DFT results

B3LYP-D3(BJ) saddle energies with OrbMol vibrations in Eyring rates predicts that HF with O=C(O)C(Cl)Cl at 235 °C and 15000 Pa (remark: the pressure is the additive's, beside 1,000 Pa of HF) has a fraction of the nitride etch rate due to the additive of 0.98, a base-10 logarithm of the etch rate of the nitride in nm/min of -1.22 and a log₁₀ of the selectivity S for nitride of 4.78.

r2SCAN meta-GGA gives the Ca-La-Ni compound CaLaNi₄ [P6₃mc] a crystal density of 7.27 g cm⁻³, a ΔE vs. competing phases of 44 meV atom⁻¹, a cohesive energy of the solid of 4.27 eV per atom and a density of states at the Fermi level of 1.01 per eV per atom.

HSE06 hybrid DFT gives Ca3Bi2Cl12 [P312] a calculated smallest valence-to-conduction band separation at the same k-point of 4.88 eV.

r2SCAN meta-GGA gives the (0001) surface of Be [P63/mmc] a WF of 5.39 eV. When the (0001) surface of Be (P63/mmc) is measured, the work function is 5.1 eV (single crystal, (0001) face, photoelectric).

r2SCAN+U gives strontium manganese iron oxide (Sr₂MnFeO₆) [P6̄m2] a crystal density of 5.32 g cm⁻³, a ΔE vs. competing phases of 54 meV atom⁻¹ and a density of states at the Fermi level of 0.26 per eV per atom.

r2SCAN+rVV10 gives thallium bismuth fluoride (TlBiF₈) [P1̄] a crystal density of 6.80 g cm⁻³, a ΔE vs. competing phases of 25 meV atom⁻¹ and a cohesive energy of the solid of 3.19 eV per atom.

r2SCAN+rVV10 predicts that lanthanum dihydride [P6₃mc] has a crystal density of 5.31 g cm⁻³, a cohesive energy of the solid of 3.56 eV per atom and a density of states at the Fermi level of 0.28 per eV per atom. In experiments on LaH2 (fcc, Fm-3m), the density is 5.14 g/cm³.

DFT (PBE) predicts that lutetium zirconium telluride (LuZr₂Te₆) [P3̄1m] has an enthalpy of formation of -0.93 eV per atom.

r2SCAN meta-GGA gives the (112) surface of platinum tin phosphide (Pt₅SnP) [P4/mmm] a WF of 5.09 eV.

PBEsol gives SiC: 4H-SiC with 2 Al and 1 C added, and 3 Si removed, in charge state −2, structure 25cf6b an energy difference ΔE with respect to the starting configuration of -0.41 eV.

r2SCAN meta-GGA gives the (101) surface of barium holmium nickel oxide (BaHo₂NiO₅) [P4/mbm] (NM calculation) (remark: 4f levels left out) a VBM depth below vacuum of 3.77 eV.

HSE06+D3 gives Ga₂SeS [R3m] an atomic volume of 22.3 Å3/atom.